Simulation summary

GeSi3 (P-4m2), Ni substitutional on Ge, atomically ordered alloy / DFT-r2SCAN / shortest Ni–Si separation, defect charge -1 2.22 Å / off-center displacement of Ni (charge state -1) 0.03 Å